interstitial O near the interface of amorphous Al2O3 on monolayer MoS2, 2.1 Å into the amorphous Al2O3 from interface 1, bonded to 1 Al + 1 O at charge +2, bonded to 2 Al + 1 H at charge -2 by r2SCAN+rVV10 (remark: one site in one model; shallow levels aren't counted; includes a wider rearrangement of the stack; the defect moves or rebonds away from this site) → equilibrium charge state at E_F = E_VBM of monolayer MoS2 2 e, most stable charge state for E_F at the CBM of single-layer MoS2 -2 e